Calculated properties

When the reaction AlCH3(g) → AlCH3* (adsorption of a growth species) on bare InN(10-10) surface (1.61 nm² cell) is calculated with HSE06-D3(BJ)//r²SCAN+rVV10 (remark: not checked against measurements), the adsorption energy (negative if bound) is -4.02 eV.

We ran r²SCAN+rVV10 on a freestanding HfO2 membrane with (101) faces and 6 cation layers, derived from the tetragonal P42/nmc polymorph (indexed on a 3.6 × 3.6 × 5.2 Å cell, bare, doped with 1 Mg for Hf and 1 O vacancy per 45 Å² cell, dopants in the second cation layer) (remark: not checked against measurements; the doped film is only metastable) and found that its mean change on doping in the bond vectors of cation layer 1 (counted from the face near the dopants) is 0.55 Å, its mean change on doping in the bond vectors of cation layer 2 (counted from the face near the dopants) is 0.46 Å, its mean change on doping in the bond vectors of cation layer 3 (counted from the face near the dopants) is 0.16 Å, its mean change on doping in the bond vectors of cation layer 4 (counted from the face near the dopants) is 0.05 Å, its mean change on doping in the bond vectors of cation layer 5 (counted from the face near the dopants) is 0.02 Å and its mean change on doping in the bond vectors of cation layer 6 (counted from the face near the dopants) is 0.02 Å.

We ran LAK on r²SCAN geometries on the 60 Ga atoms in amorphous Ga-Zn oxide (Ga:Zn = 5:1) (defect-free, quenched sample 4) (remark: such values missed their lab check; a learned potential made the glass) and found that its mean size of the quadrupole coupling C_Q of ⁷¹Ga (over all) is 16.4 MHz, its mean size of the quadrupole coupling C_Q of ⁷¹Ga (over the 31 bonded to 4 O) is 17.8 MHz and its mean size of the quadrupole coupling C_Q of ⁷¹Ga (over the 28 bonded to 5 O) is 15.4 MHz.

We ran r²SCAN ΔSCF on r²SCAN+rVV10 geometries on an Al atom (in C4H10AlO; bonded to O and C, and to 2 Al of the surface) of the adsorbed product of the step AlMe2(OiPr) → AlMe(OiPr)* + Me* on bare Al(111) slab (coverage 0.91 per nm²) (remark: not checked against measurements; the product may have lower forms) and found that its core-level Al 2p3/2 binding-energy shift (relative to Al bonded to O and 2 C in gaseous AlMe2(OiPr), after adding the adsorbate-free surface's work function) is -2.41 eV, its initial-state part of the Al 2p3/2 shift (relative to Al bonded to O and 2 C in gaseous AlMe2(OiPr), after adding the adsorbate-free surface's work function) is 1.08 eV and its final-state (screening) part of the Al 2p3/2 shift (relative to Al bonded to O and 2 C in gaseous AlMe2(OiPr), after adding the adsorbate-free surface's work function) is -3.49 eV.

When an N atom (in C4H12NSi; bonded to 2 C and Si, and to Al of the surface) of reacted SiMe3(NMe2) (split into C4H12NSi (on Al and O) and CH3 (on Al)) on clean amorphous Al2O3 (coverage 0.90 per nm²) is calculated with r²SCAN ΔSCF on r²SCAN+rVV10 geometries (remark: not checked against measurements; one small patch, and a learned potential made the glass; other products may be lower), the core-level N 1s binding-energy shift (relative to N bonded to 2 C and Si in gaseous SiMe3(NMe2)) is 1.43 eV, the initial-state part of the N 1s shift (relative to N bonded to 2 C and Si in gaseous SiMe3(NMe2)) is 2.35 eV and the final-state (screening) part of the N 1s shift (relative to N bonded to 2 C and Si in gaseous SiMe3(NMe2)) is -0.92 eV.

We ran RPBE//r²SCAN+rVV10 on the reaction Ga-O-H* + Ti(OMe)4 → Ga-O-Ti(OMe)3* + MeOH (next cycle's ligand exchange; following O-H* + GaMe3 → O-GaMe2* + CH4 and then O-GaMe2* + H2O → O-GaMe(OH)* + CH4 and then O-GaMe(OH)* + H2O → O-Ga(OH)2* + CH4; the grafted Ga is bonded to one O and one OH of the surface) on α-cristobalite SiO2(101) with 4.9 single silanols per nm² (1.63 nm² cell) (remark: not checked against measurements; includes a rearrangement of the surface; other bonds change too; the reference surface relaxed to a lower form; the starting fragment isn't quite the equation's) and found that its adsorption energy before reaction (negative if bound) is 0.10 eV.

We ran RPBE on r²SCAN geometries on vacancy-mediated cobalt diffusion in iridium monosilicide [Pnma] (on Si's site, paired with a vacancy of Si, axes b < a < c) (remark: not checked against measurements; an upper bound; activation energies built on it missed their lab check) and found that its migration barrier (along [010]) is 0.65 eV, its upper bound on the migration barrier (in all three dimensions) is 1.53 eV and its top of the highest hop in which the guest moves (above the lowest guest-vacancy pair) is 0.34 eV.

When the gas-phase ion-pair formation e⁻ + InMe3(NHMe2) → InMe2(NHMe2)⁺ + CH3⁻ + e⁻ is calculated with CCSD(T)//ωB97X-D3(BJ) (remark: not checked against measurements), the thermochemical threshold energy at 0 K is 7.76 eV.

When the reaction Ca-O + H2 → Ca-H + H-O of one molecule with one Ca-O bond in CaMgSi2O6 glass (at one 2.31 Å bond picked for a low transition state, with the attacked Ca bonded to 6 O, and the leaving O to 1 Si and 2 Ca at angles of 108° and 132° to the bond) is calculated with transition-state theory on r²SCAN+rVV10 (remark: not checked against measurements; a learned potential made the glass; other bonds change too; the attacked bond doesn't fully break; no tunnelling or back reaction), the log10 of the prefactor in s⁻¹ (including the zero-point term, 25 °C) is 12.0, the log10 of the prefactor in s⁻¹ (including the zero-point term, 400 °C) is 12.0 and the log10 of the prefactor in s⁻¹ (including the zero-point term, 900 °C) is 12.0.

We ran r²SCAN+rVV10 on r²SCAN geometries on an excess Zn atom in non-crystalline Y2O3 (charge 0, mean over cells' lowest sites) (remark: not checked against measurements; a learned potential made the glass; the glass settled further in some cells) and found that its solution energy (against bulk Zn) is 0.56 eV and its solution energy (against a free Zn atom) is -1.13 eV.

We ran r²SCAN+rVV10 on an NbOI2-type monolayer of NbOI2 (at +2% strain along the halogen-bridged axis with the other axis held, relaxed from a polar start) (remark: this method missed its lab check) and found that its polar displacement of the metals along the metal-oxygen chain axis is 0.106 Å.

When Zr on Al's site next to interstitial N in wurtzite AlN [P63mc] (in its lowest form at each charge) is calculated with DD-r²SCAN (remark: not checked against measurements), the transition level above valence band (0/-2) is 4.91 eV, the pressure coefficient of the transition level's height above the valence band (0/-2) is 1 meV/GPa and the pressure coefficient of the transition level's depth below the conduction band (0/-2) is 43 meV/GPa.

We ran hybrid DFT (HSE06) on V_Ga close to the coherent Al0.25Ga0.75N/GaN(0001) heterointerface, Al0.25Ga0.75N strained to GaN (6.2 Å into the GaN from interface 1, the Ga face, (0001), of GaN against Al0.25Ga0.75N, at a site bonded to 4 N) (remark: one site in one model; shallow levels aren't counted; the defect moves or rebonds away from this site) and found that its stable charge with the Fermi level at the VBM of GaN is 4 e and its stable charge with the Fermi level at the CBM of GaN is -3 e.

When an O atom (bonded to 3 In and 1 Zn; 2.60 Å from the defect) at an O vacancy (charge +2; the missing O was bonded to 4 In and 1 Zn; nearest metals Zn at 2.3 Å, In at 2.4 Å, In at 2.4 Å, In at 2.5 Å and In at 2.8 Å) in indium zinc oxide (amorphous, 2 In per 1 Zn) is calculated with HSE06 on r²SCAN geometries (remark: such values missed their lab check; a learned potential made the glass; includes a lasting rearrangement of the glass), the quadrupole coupling C_Q of ¹⁷O is -1.24 MHz.

We ran RPBE//r²SCAN+rVV10 on the reaction NH3(g) → NH2* + H* (dissociative adsorption; NH2 goes to the Ga atom and H to the As atom) at two bonded surface atoms (bare Ga and bare As) on bare GaAs(110) surface (1.35 nm² cell) (remark: not checked against measurements) and found that its adsorption energy before reaction (negative if bound) is -0.71 eV and its reaction energy (from the separated reactants to the product) is 0.36 eV.

We ran DFT (r2SCAN) on diffusion of the Ti vacancy along the (113) twin boundary in C54 TiSi2 (with a the shortest axis and c the longest) (remark: not checked against measurements) and found that its segregation energy from the same defect in bulk TiSi2 (negative if bound) is -1.60 eV.

We ran rev-vdW-DF2 on CH3CH2I* dissociation to CH3CHI* + H* on O/Mo(110) with 10.7 O atoms/nm² (1.12 nm² cell) (remark: this method missed its lab check on clean surfaces' barriers; the layer rearranges into a higher form than its reference, and a lower one may exist; an adsorbed state may be short-lived; the layer rearranges into a lower form than its reference; the layer has a lower arrangement that the search missed; further bonds break past the saddle) and found that its reverse activation barrier from the separately adsorbed products is 0.84 eV.

When the gas-phase ion-pair formation e⁻ + MoCl4(thf)2 → MoCl4(thf)⁻ + THF⁺ + e⁻ (thf: tetrahydrofuran) is calculated with PBE0-D3(BJ)//ωB97X-D3(BJ) (remark: not checked against measurements), the thermochemical threshold energy at 0 K is 7.27 eV.

When the first-order saddle point on the gas-phase ligand-exchange pathway from RhCl(CO)2 + GeH4 to RhH(CO)2 + GeH3Cl (singlet path, step 2 of 2) is calculated with ωB97X-D3(BJ), the magnitude of the imaginary frequency is 129 cm-1, the Rh-Ge distance (additional bond between the two reactants) is 2.63 Å, the Rh-Ge Mayer bond order (additional bond between the two reactants) is 0.45 and the total Hirshfeld charge on the first reactant's atoms is -0.02 e.

When tungsten on the lead site in clausthalite (lead selenide) is calculated with r²SCAN+rVV10 with HSE06 band edges (remark: a lower state may be missing; a further charge may be stable; this method missed its lab check), the lowest stable charge is 0.00 e.

We ran DD-RSH-CAM on rhodium on the aluminum site in yttrium aluminum garnet (YAG) (on the 16a site with 6 O neighbours at a mean 1.92 Å) and found that its distance from the Rh atom to its nearest neighbour, O (charge 0) is 2.02 Å, its displacement of the Rh atom from the lattice site (charge 0) is 0.00 Å, its distance from the Rh atom to its nearest neighbour, O (charge -1) is 2.08 Å, its displacement of the Rh atom from the lattice site (charge -1) is 0.00 Å, its distance from the Rh atom to its nearest neighbour, O (charge -2) is 2.29 Å and its displacement of the Rh atom from the lattice site (charge -2) is 0.01 Å.

We ran PBE0-D3(BJ)/SMD//B3LYP-D4 on the formation of ZnCl(OH)(H2O)2 and SeH2 from HCl and Zn(OH)(SeH)(H2O)2 in aqueous solution (undissociated molecules at 1 mol/L in pure water, no explicit solvent) (remark: checked against only a few measurements) and found that its Gibbs energy of reaction at 25 °C is -38.8 kJ/mol.

When an interstitial ruthenium atom in 4H-silicon carbide (4H polytype, charge -1, spin 1/2, about C1 symmetry, nucleus: C with 4 Si at 1.85 to 1.89 Å, 4.7 Å from the atom with the most spin) is calculated with r²SCAN on HSE06 geometries (remark: in a test radical the isotropic part was over 25% off the all-electron value), the isotropic ¹³C hyperfine coupling a is 24.1 MHz and the axial ¹³C hyperfine coupling b (A∥ = a + 2b) is 2.18 MHz.

We ran PBEsol on HSE06 geometries on germanium on the zirconium site paired with silicon on the zirconium site in baddeleyite (zirconia) (charge -1, spin 1/2, about C1 symmetry, nucleus: Si with 4 O at 1.65 to 1.71 Å, part of the defect, 3.95 Å from the atom with the most spin) (remark: this charge is never the stable one) and found that its net spin on the atom (in its Voronoi cell) is 0.002 electrons.

We ran PBEsol ΔSCF on r²SCAN+rVV10 geometries on a surface Hf atom (bonded to 4 O and 2 H, and to Si of the adsorbate; 0.8 Å below the adsorbate-free surface's top heavy atom) beside intact adsorbed SiH4 on clean m-HfO2(001) (coverage 0.95 per nm²) (remark: its lab check passed, but had no case like this; the surface is metastable, as it has a lower form; its calibration, in a metal, may not carry over; at best metastable, as a reacted form is lower; a bond of the surface opens; less sure for a transition metal in a compound) and found that its core-level Hf 4f7/2 binding energy (from the vacuum level of the adsorbate-free surface, calibrated to one measured line) is 21.68 eV.

When an In atom (bonded to 5 O; 2.20 Å from the defect) at an O vacancy (charge +2; the missing O was bonded to 2 In and 2 Zn; nearest metals In at 2.2 Å, Zn at 2.2 Å, In at 2.4 Å, Zn at 2.5 Å and Zn at 3.2 Å) in indium zinc oxide (amorphous, 1 In per 5 Zn) is calculated with HSE06 on r²SCAN geometries (remark: such values missed their lab check, which had only other elements; a learned potential made the glass; the structure isn't a minimum in HSE06; the sign means little, as η is near 1), the quadrupole coupling C_Q of ¹¹⁵In is -233 MHz.

When Ta on Hf's site next to interstitial O in HfZrO4 [Pc] (polar orthorhombic phase, Hf and Zr in alternate (001) planes, charge -2, spin 1/2, about C1 symmetry, nucleus: O with 1 Ta at 2.00 Å, 1 Zr at 2.10 Å, 2 Hf at 2.13 to 2.76 Å and 1 O at 2.27 Å, part of the defect, 2.0 Å from the atom with the most spin) is calculated with r²SCAN on HSE06 geometries, the quadrupole coupling eQVzz/h of ¹⁷O is -1.96 MHz and the net spin on the atom (in its Voronoi cell) is 0.029 electrons.

We ran RPBE//rev-vdW-DF2 on the reaction Ta(NH2)I4* + H* → Ta(NH2)I3* + HI* on N-terminated ε-TaN(10-11) (remark: the barrier may be far too high, as the path may not begin at the reactant's lowest pose; no saddle, and the path may rise further) and found that its energy of the proposed path's top above the separately adsorbed reactants is 2.13 eV.

When near-interfacial oxygen vacancy in the Al2SiO5/GaN(0001) system (0.8 Å into the amorphous Al2SiO5 from interface 1, the Ga face, (0001), of GaN against Al2SiO5, at a site bonded to 2 Al + 1 Ga) is calculated with hybrid DFT (HSE06) (remark: one site in one model; this method missed its lab check), the isotropic Ga-69 hyperfine coupling of the atom with the most spin (charge state +1) is 2941.5 MHz.

When an anatase TiO2 supercell of 16 formula units with 1 V substituting for Ti and 1 N for O (lowest arrangement found, stress-free, space group Pm, the ideal anatase cell's axes a ≤ b, single domain at 0 K and fixed strain) is calculated with r²SCAN+rVV10 with PBEsol's Born charges and ε∞ (remark: this method missed its lab check), the mean static permittivity is 46.4, the static permittivity along a is 55.5, the static permittivity along b is 55.3 and the static permittivity along c is 28.3.

We ran HSE06 (partly with r²SCAN force constants) + T-matrix on zirconium on the boron site in zinc-blende boron nitride (charge +1) (remark: not checked against measurements; the defect's scattering is probably a little low; a charged defect's resonance can depend on the cell's size; from a small supercell, whose images affect the defect strongly) and found that its lowest resonant phonon-scattering frequency (sharp or broad, from the scattering phase shifts) is 4.4 THz.

We ran DFT (r2SCAN) on an In atom (bonded to 6 O; 3.78 Å from the defect) at an O vacancy (charge +2; the missing O was bonded to 3 In; nearest metals In at 1.8 Å, In at 2.1 Å, In at 2.5 Å, In at 3.3 Å and Ga at 3.3 Å) in amorphous In-Ga oxide (In:Ga = 2:1) (remark: such values missed their lab check, which had only other elements; a learned potential made the glass; includes a lasting rearrangement of the glass; the sign means little, as η is near 1) and found that its quadrupole coupling C_Q of ¹¹⁵In is -112 MHz and its field-gradient asymmetry η is 0.98.